We ran DFT-r2SCAN on the recoil ejection of Mo from the surface of S-modified Mo(100) (2.5 S nm⁻² added to the bare surface) (Mo given momentum along the outward surface normal, 9 Mo-Mo and 1 Mo-S bonds to the rest of the surface, Δz = 0.98 Å below the highest atom, 0.79 nm² cell, 0 K) and found that its average Mo-Mo bond length to the surface before the kick is 2.93 Å, its Mo–S distance (bond to the surface, before recoil) is 2.54 Å, its net atomic charge from Bader analysis of the Mo atom about to be kicked is 0.11 e, its mean Bader charge on the bonded Mo neighbors before the kick is 0.09 e and its mean Bader charge on the bonded S neighbors before the kick is -1.01 e.